Computed values

r2SCAN with spin-orbit coupling run on WSeBr₄ (space group Cc) finished: valley splitting of the valence edge in r2SCAN = 86 meV
r2SCAN with spin-orbit coupling run on AgCuI2 (space group P-4m2) finished: valley splitting of the valence edge in r2SCAN = 0.000 meV
r2SCAN with spin-orbit coupling run on ZnSc₂S₄ thiospinel finished: valley splitting of the valence edge in r2SCAN = 0.000 meV
r2SCAN with spin-orbit coupling run on chalcopyrite In₀.₅Ga₀.₅P finished: valley splitting of the valence edge in r2SCAN = 0.000 meV